Simulation summary

r²SCAN gives N on O's site next to W on Hf's site in HfZrO4 (Pc) (polar orthorhombic phase, Hf and Zr in alternate (001) planes, charge +3, at a 3-fold site of O, C1 symmetry, atom: the defect's N, with 1 O, 1 W and 1 Zr as neighbours) (remark: the structure may be metastable in r2SCAN) a maximum eigenvalue of the atom's 3×3 on-site Hessian block (all other atoms frozen) of 38.4 eV/Å², an on-site force constant along the intermediate principal axis (all other atoms fixed) of 19.2 eV/Å² and a smallest eigenvalue of the on-site force-constant matrix with all other atoms held fixed of 7.73 eV/Å². r²SCAN gives the Al_Si-Ti_Hf complex in hafnon (HfO4Si) (charge -1, Cs symmetry, atom: the defect's Al, with 4 O as neighbours) a maximum eigenvalue of the atom's 3×3 on-site Hessian block (all other atoms frozen) of 43.0 eV/Å², an on-site force constant along the intermediate principal axis (all other atoms fixed) of 26.2 eV/Å² and a smallest eigenvalue of the on-site force-constant matrix with all other atoms held fixed of 24.1 eV/Å². r²SCAN gives N_O in bixbyite O3Sc2 (charge +2, C1 symmetry, atom: the defect's N, with 1 O and 3 Sc as neighbours) a maximum eigenvalue of the atom's 3×3 on-site Hessian block (all other atoms frozen) of 32.1 eV/Å², an on-site force constant along the intermediate principal axis (all other atoms fixed) of 12.6 eV/Å² and a smallest eigenvalue of the on-site force-constant matrix with all other atoms held fixed of 2.78 eV/Å². r²SCAN gives the N_O-N_O complex in ferroelectric orthorhombic HfO2 (charge +3, at a 3-fold site of O and a 4-fold site of O, C1 symmetry, atom: the other of the defect's two N, with 1 N and 2 Hf as neighbours) a maximum eigenvalue of the atom's 3×3 on-site Hessian block (all other atoms frozen) of 93.0 eV/Å², an on-site force constant along the intermediate principal axis (all other atoms fixed) of 17.2 eV/Å² and a smallest eigenvalue of the on-site force-constant matrix with all other atoms held fixed of 5.33 eV/Å². r²SCAN predicts that Al on Si's site next to P on Si's site in 4H-SiC (P63mc) (4H polytype, charge 0, C1 symmetry, atom: the defect's P, with 4 C as neighbours) has a maximum eigenvalue of the atom's 3×3 on-site Hessian block (all other atoms frozen) of 33.2 eV/Å², an on-site force constant along the intermediate principal axis (all other atoms fixed) of 29.7 eV/Å² and a smallest eigenvalue of the on-site force-constant matrix with all other atoms held fixed of 29.0 eV/Å². r²SCAN gives the Si_Zn-V_Zn complex in wurtzite OZn (P63mc) (charge 0, C1 symmetry, atom: the defect's Si, with 4 O as neighbours) (remark: further local modes may be missing) a maximum eigenvalue of the atom's 3×3 on-site Hessian block (all other atoms frozen) of 46.4 eV/Å², an on-site force constant along the intermediate principal axis (all other atoms fixed) of 37.6 eV/Å² and a smallest eigenvalue of the on-site force-constant matrix with all other atoms held fixed of 35.9 eV/Å². r²SCAN gives C_S in molybdenite (MoS2) (P63/mmc) (2H polytype, at the measured lattice, charge -1, C3v symmetry, atom: the defect's C, with 3 Mo as neighbours) a maximum eigenvalue of the atom's 3×3 on-site Hessian block (all other atoms frozen) of 14.6 eV/Å², an on-site force constant along the intermediate principal axis (all other atoms fixed) of 14.3 eV/Å² and a smallest eigenvalue of the on-site force-constant matrix with all other atoms held fixed of 13.8 eV/Å². r²SCAN predicts that the Fe_Ga-Li_i complex in wurtzite GaN (charge 0, Cs symmetry, atom: the defect's Li, with 3 N, 5 Ga and 1 Fe as neighbours) has a maximum eigenvalue of the atom's 3×3 on-site Hessian block (all other atoms frozen) of 11.9 eV/Å², an on-site force constant along the intermediate principal axis (all other atoms fixed) of 7.41 eV/Å² and a smallest eigenvalue of the on-site force-constant matrix with all other atoms held fixed of 5.44 eV/Å². r²SCAN gives La on Zr's site next to Si on Zr's site in monoclinic ZrO2 (P21/c) (charge -1, C1 symmetry, atom: the defect's Si, with 4 O as neighbours) a maximum eigenvalue of the atom's 3×3 on-site Hessian block (all other atoms frozen) of 42.0 eV/Å², an on-site force constant along the intermediate principal axis (all other atoms fixed) of 40.3 eV/Å² and a smallest eigenvalue of the on-site force-constant matrix with all other atoms held fixed of 32.2 eV/Å². r²SCAN predicts that the Nb_W-H_i complex in 2H-Se2W (2H polytype, at the measured lattice, charge 0, C2v symmetry, atom: the defect's H, with 2 W and 1 Nb as neighbours) has a maximum eigenvalue of the atom's 3×3 on-site Hessian block (all other atoms frozen) of 7.25 eV/Å², an on-site force constant along the intermediate principal axis (all other atoms fixed) of 6.82 eV/Å², a smallest eigenvalue of the on-site force-constant matrix with all other atoms held fixed of 2.37 eV/Å² and an E_ZP(H) − E_ZP(D) in the harmonic approximation of 64 meV. r²SCAN gives Al_Y in bixbyite O3Y2 (charge 0, C2 symmetry, atom: the defect's Al, with 4 O as neighbours) a maximum eigenvalue of the atom's 3×3 on-site Hessian block (all other atoms frozen) of 17.3 eV/Å², an on-site force constant along the intermediate principal axis (all other atoms fixed) of 16.4 eV/Å² and a smallest eigenvalue of the on-site force-constant matrix with all other atoms held fixed of 15.7 eV/Å². r²SCAN predicts that Si on Al's site in zinc-blende AlAs (F-43m) (charge +1, Td symmetry, atom: the defect's Si, with 4 As as neighbours) has a maximum eigenvalue of the atom's 3×3 on-site Hessian block (all other atoms frozen) of 12.2 eV/Å², an on-site force constant along the intermediate principal axis (all other atoms fixed) of 12.2 eV/Å² and a smallest eigenvalue of the on-site force-constant matrix with all other atoms held fixed of 12.2 eV/Å². r²SCAN gives the N_Ge-V_Ge complex in diamond-cubic Ge (Fd-3m) (at the measured lattice, charge -3, C3v symmetry, atom: the defect's N, with 3 Ge as neighbours) (remark: a nearby empty level may soften the modes too much) a maximum eigenvalue of the atom's 3×3 on-site Hessian block (all other atoms frozen) of 14.1 eV/Å², an on-site force constant along the intermediate principal axis (all other atoms fixed) of 14.0 eV/Å² and a smallest eigenvalue of the on-site force-constant matrix with all other atoms held fixed of 2.91 eV/Å². r²SCAN gives S on As's site next to Si on Ga's site in zinc-blende GaAs (F-43m) (charge 0, C3v symmetry, atom: the defect's Si, with 3 As as neighbours) a maximum eigenvalue of the atom's 3×3 on-site Hessian block (all other atoms frozen) of 8.15 eV/Å², an on-site force constant along the intermediate principal axis (all other atoms fixed) of 8.04 eV/Å² and a smallest eigenvalue of the on-site force-constant matrix with all other atoms held fixed of 6.81 eV/Å².